Calculated properties

At the rev-vdW-DF2 level, the band of the symmetric C-H stretch of CH2 bonded to C and Zn (one mode per cell) at the reacting site after the step O-SiMe3* + ZnEt2 → O-ZnEt* + SiMe3Et (earlier: SiMe3(NMe2) binds at O-H and loses NMe2 as HNMe2) on α-cristobalite SiO2(101) surface with 4.9 single silanol groups per nm² (1.6 nm² cell) (remark: such values missed their lab check in r2SCAN+rVV10; the product may have lower forms) shows a harmonic wavenumber of 2912 cm-1.

At the RPBE//r2SCAN+rVV10 level, a neutral Bi atom on Si's site in clean Si(001)-2×1 whose outermost atomic layer is P (2.36 nm² cell) (remark: r2SCAN+rVV10 missed its lab check; includes a rearrangement of the surface) shows a segregation energy from the ninth atomic layer to the third atomic layer (under a dimer row) (negative if favourable) of 0.38 eV.

According to HSE06 hybrid DFT, a vacancy–H defect pair (V(B)–H(i)) in BN (space group F-43m, #216) (charge -1, spin 1/2, about Cs symmetry, nucleus: N with 4 B at 1.56 to 1.58 Å, 2.43 Å from the atom with the most spin) has an isotropic ¹⁴N hyperfine coupling a of 7.34 MHz, an axial ¹⁴N hyperfine coupling b (A∥ = a + 2b) of 2.60 MHz, a quadrupole coupling eQVzz/h of ¹⁴N of 0.15 MHz, a field-gradient asymmetry η of 0.24, a net spin on the atom (in its Voronoi cell) of 0.040 electrons and a net s spin on the atom (in its PAW sphere) of 0.003 electrons.

According to DFT (PBEsol), Hf adatom at a close-packed V(110) step has a distance to the nearest V atom (at the step's foot) of 2.54 Å, a Bader charge (at the step's foot) of 0.27 e and a magnitude of its Hirshfeld spin moment (at the step's foot) of 0.00 μB.

At the HSE06-D3(BJ)//r2SCAN+rVV10 level, the etch step (*Si)2(*SiI)SiI + H2O(g) + H2O(g) → (*Si)2(*SiI)Si(OH) + HI(g) + H2O(g) (H2O replacing I, with a second H2O as the proton's relay) on I-terminated Si(100)-(2×1) (one I per dimer atom) (1.18 nm² cell) (remark: includes the strain of a crowded layer; its k-points omit Γ, so the gap may be too wide) shows a calculated gap of the thin slab with its surface states (before the step) of 1.85 eV, a highest occupied level of the slab (before the step, relative to vacuum) of -5.86 eV, a lowest unoccupied level of the slab (before the step, relative to vacuum) of -4.02 eV, a calculated gap of the thin slab with its surface states (at the transition state) of 1.76 eV, a calculated gap of the thin slab with its surface states (after the step, with any gaseous product gone) of 1.81 eV and a highest occupied level of the slab (after the step, with any gaseous product gone, relative to vacuum) of -5.80 eV.

According to HSE06 hybrid DFT, Be on Ga's site next to Zn on Ga's site in wurtzite GaN (space group P63mc) (net spin 1 μB at charge -1 and 0 μB at charge -2) (remark: the pair isn't bound at some charges) has a mass-weighted displacement ΔQ between the charge states (-1/-2) of 1.93 amu^½ Å and a largest displacement of an atom between the charge states (-1/-2) of 0.19 Å.

At the rev-vdW-DF2 level, an ordered monolayer of the amine C12H27N (R-NH2 → RNH2*, R = dodecyl) on bare Au(111) (5.49 molecules per nm², 2 per cell) (remark: not checked against measurements; without the herringbone reconstruction) shows a work function of the uncoated surface of 5.47 eV.

According to PBEsol on HSE06 geometries, a Ga–Ti defect pair (Ga(Al)–Ti(Al)) in 2H-AlN (charge 0, spin 1/2, about C1 symmetry, nucleus: Ti with 4 N at 1.96 to 2.05 Å, part of the defect and with the most spin) (remark: transition-metal guests' couplings missed their lab check; the orbital term is left out, and may be large) has an axial ⁴⁷Ti hyperfine coupling b (A∥ = a + 2b) of 12.7 MHz.